hexagonal InN(112̄0) surface, t_film = 7.2 Å by DFT-PBE => mean distance to the nearest neighbour 2.118 Å, distance between the film's outermost nuclei 5.448 Å, shortest distance between two atoms 2.080 Å
ordered Ba₀.₅Sr₀.₅Si₂(100) surface (space group I4̄m2, tetragonal), t_film = 6.7 Å by DFT-PBEsol => mean distance to the nearest neighbour 2.617 Å, distance between the film's outermost nuclei 4.639 Å, shortest distance between two atoms 2.323 Å
Cd₂ZnS₂Se(100) surface (space group Imm2, orthorhombic), t_film = 6.1 Å by DFT-PBEsol => mean distance to the nearest neighbour 2.376 Å, distance between the film's outermost nuclei 4.354 Å, shortest distance between two atoms 2.241 Å
cubic K₂SiF₆(110) surface, t_film = 11.5 Å by DFT-PBEsol => mean distance to the nearest neighbour 1.939 Å, distance between the film's outermost nuclei 10.77 Å, shortest distance between two atoms 1.685 Å
strontianite (SrCO₃) (space group Pnma, orthorhombic), (001) surface plane, t_film = 17.0 Å by DFT-PBE => mean distance to the nearest neighbour 1.549 Å, distance between the film's outermost nuclei 15.54 Å, shortest distance between two atoms 1.283 Å
SnO₂(0001) surface (space group P3₂21, trigonal), t_film = 10.4 Å by DFT-PBEsol => mean distance to the nearest neighbour 1.939 Å, distance between the film's outermost nuclei 8.163 Å, shortest distance between two atoms 1.916 Å
CaMnBi₂(100) surface (space group P4/nmm, tetragonal), t_film = 4.5 Å by DFT-PBEsol (remark: not the ground state) => mean distance to the nearest neighbour 2.900 Å, distance between the film's outermost nuclei 3.958 Å, shortest distance between two atoms 2.688 Å
MoRuN2 (space group P63/mmc), (11-20) surface, 7.1 Å film by DFT-PBEsol => mean distance to the nearest neighbour 2.037 Å, distance between the film's outermost nuclei 5.763 Å, shortest distance between two atoms 1.986 Å
Ta3Ti (space group Cmmm), (010) surface, 7.0 Å film by DFT-PBE => mean distance to the nearest neighbour 2.782 Å, distance between the film's outermost nuclei 4.542 Å, shortest distance between two atoms 2.761 Å
KI(001) surface (space group Fm3̄m, cubic), t_film = 7.0 Å by DFT-PBEsol => mean distance to the nearest neighbour 3.465 Å, distance between the film's outermost nuclei 3.614 Å, shortest distance between two atoms 3.465 Å
CoNiB(010) surface (space group Ima2, orthorhombic), t_film = 5.0 Å by DFT-PBE => mean distance to the nearest neighbour 1.977 Å, distance between the film's outermost nuclei 4.016 Å, shortest distance between two atoms 1.940 Å
HfO₂(100) surface (space group P4₂/nmc, tetragonal), t_film = 5.4 Å by DFT-PBEsol => mean distance to the nearest neighbour 2.064 Å, distance between the film's outermost nuclei 3.693 Å, shortest distance between two atoms 2.026 Å